With r2SCAN meta-GGA, we obtain for HfNiGe₂Si₂ (F222) (on the lattice of TiNiGe2Si2) a density of states within about 0.2 eV of the Fermi level of 0.501 states/eV per atom.